orthorhombic AlBP2 (Pmn21, #31), (100) surface plane, thickness t = 12.1 Å; HSE06; ionization potential 5.7 eV
tetragonal H4KMgRb (I4mm, #107), (100) surface plane, thickness t = 6.1 Å; sX-LDA; ionization potential 3.9 eV
orthorhombic O3Sn2Zn (Pmmn, #59), nanosheet, 2L; r2SCAN; ionization potential 4.6 eV
trigonal As2CoO6 (P-31m, #162), (10-11) surface plane, thickness t = 9.1 Å; r2SCAN (remark: not the ground state); ionization potential 6.7 eV